DFT results

| Crystal | Symmetry | Case | Method | Result |
|---|---|---|---|---|
| B2 CdY | Pm-3m, no. 221 | - | isotropic Eliashberg theory in r2SCAN | superconducting transition temperature from isotropic Eliashberg theory 0.0 K |
| CoNd2N3 | Immm, no. 71 | j: 0.2, double counting: fixed, bands: r2scan, kelvin: 600 | r2SCAN+DMFT at 600 K with J = 0.2 eV and a fixed double counting | relative change in ρ at one-tenth of the assumed scattering rate 68 % |
| V4CaS8 | Cm, no. 8 | - | DFT-r2SCAN | volume per atom 21 Å3/atom |
| AlSm3O6 | Cmc21, no. 36 | - | DFT-r2SCAN | static relative permittivity 14 |